Computed values

formula, symmetry, system, functional, remark, result
A15 Cr3Rh, -, "Hf dopant on a Rh site (Hf_{Rh}), Hf doping level: 12.5%", DFT (r2SCAN), doubtful: the cell isn't fully relaxed, density of states within about 0.4 eV of the Fermi energy 0.902 states/eV per atom; degree of spin polarisation around EF -8.68 %; net spin magnetisation per cell 1.688 μ_B; max. atomic spin moment ms 2.271 μ_B
tetragonal cerium fluorosulfide (CeSF), P4/nmm, "(001) surface plane, 13.8-Å-thick slab", PBEsol+SOC, -, E_surf 0.59 J/m^2
monoclinic Sc8As3Se4, C2/m, "S dopant on a Se site (S_{Se}) (site 1 of 3), S doping level: 12.5%", DFT (LDA), -, density of states within about 0.4 eV of the Fermi energy 0.493 states/eV per atom
rhombohedral MgY2GeO6, R-3, "neutral vacant Ge site (Va_{Ge}), 40 atoms/cell", PBEsol+SOC, -, net spin magnetisation per cell 3.999 μ_B; max. atomic spin moment ms 0.413 μ_B; magnitude of the largest atomic orbital magnetic moment 0.004 μ_B
orthorhombic Cu3AgO4 (copper silver oxide), Pmmm, -, hybrid DFT (HSE06), doubtful: it includes the strain energy of another functional's geometry, formation energy -0.24 eV atom⁻¹
monoclinic Hf2Mo3Ge4 (hafnium molybdenum germanide), P2_1/c, "(010) surface plane, 10.2-Å-thick slab", HISS, -, computed bandgap 0.00 eV
orthorhombic sodium monouranate (Na2UO4), Pbam, "(100) surface plane, 8.5-Å-thick slab", hybrid DFT (HSE06), -, computed minimum direct band gap 3.589 eV
(110) cubic intermetallic Sc2RuNi surface, Fm-3m, 8.9-Å-thick slab, hybrid DFT (HSE06), doubtful: it includes the strain energy of another functional's geometry, E_surf 1.88 J/m^2